| crystal | space group | case | theory | result |
|---|---|---|---|---|
| TiZr4In | P2/m | - | DFT-r2SCAN | lattice constant a 4.406 Å; lattice constant b 4.384 Å; lattice constant c 7.134 Å; density 6.684 g/cm³; mean distance to the nearest neighbour 3.107 Å; mean distance from Ti to its 12 nearest neighbours 3.114 Å |
| rhombohedral double perovskite Ba₂BiTaO₆ | - | Y dopant on a Ba site, sublattice concentration 1/6 | DFT-r2SCAN | lattice constant a 6.125 Å; lattice constant c 14.48 Å; mean distance from the doped site to its 3 nearest neighbours 2.279 Å; change in volume per atom -0.779 % |
| Li₂ScRhO₄ | P2/m | Co dopant on a Li site (site 2 of 2), sublattice concentration 1/8 | DFT-PBEsol | lattice constant a 4.966 Å; lattice constant b 3.096 Å; lattice constant c 5.244 Å; mean distance from the doped site to its 6 nearest neighbours 2.140 Å; change in volume per atom 0.663 % |
| BaAu3Si | P21/m | Pb substituting for Si, 1 in 6 | DFT-PBEsol | lattice constant a 4.627 Å; lattice constant b 9.163 Å; lattice constant c 5.330 Å; mean distance from the doped site to its 6 nearest neighbours 2.786 Å; change in volume per atom 2.926 % |
| In₂BiSe₄ | Imma | - | DFT-r2SCAN | lattice constant a 8.270 Å; lattice constant b 8.453 Å; lattice constant c 11.86 Å |
| Ti₂ZrMoC₄ | R3m | - | DFT-r2SCAN | lattice constant a 3.131 Å; lattice constant c 30.71 Å |
| SrPtIn | Pnma | - | DFT-r2SCAN | lattice constant a 7.598 Å; lattice constant b 4.575 Å; lattice constant c 8.488 Å; density 8.950 g/cm³; mean distance to the nearest neighbour 2.944 Å; shortest distance between two atoms 2.834 Å |
| Pd7Cu4In | P-1 | - | DFT-r2SCAN | lattice constant a 4.736 Å; lattice constant b 5.446 Å; lattice constant c 7.187 Å; density 10.79 g/cm³; mean distance to the nearest neighbour 2.633 Å; shortest distance between two atoms 2.600 Å |